First-principles data

## amorphous InGaZnO4 of low density (5.24 g/cm³), Zn atom (bonded to 4 O; 3.81 Å from the defect) at interstitial H (charge +1; as a hydroxyl; nearest metals Ga at 2.4 Å, Zn at 2.5 Å, Ga at 2.7 Å, Ga at 3.4 Å and Zn at 3.5 Å)
LAK on r2SCAN geometries results
remark: such values missed their lab check; a learned potential made the glass
⁶⁷Zn C_Q: 34.6 MHz

## In-Ga-Zn oxide (amorphous, 5:1:3 metal atomic ratio), Zn atom (bonded to 4 O; 3.96 Å from the defect) at an O vacancy holding one H (charge -1; as H on metal; the missing O was bonded to 2 In, 1 Ga and 1 Zn; nearest metals In at 1.8 Å, In at 1.9 Å, In at 2.7 Å, In at 3.3 Å and Ga at 3.6 Å)
HSE06 on r2SCAN geometries results
remark: such values missed their lab check; a learned potential made the glass; it may ionize in a larger cell; metals trap two of the electrons, and in HSE06 such forms are almost never as stable as charge +1
⁶⁷Zn C_Q: 13.4 MHz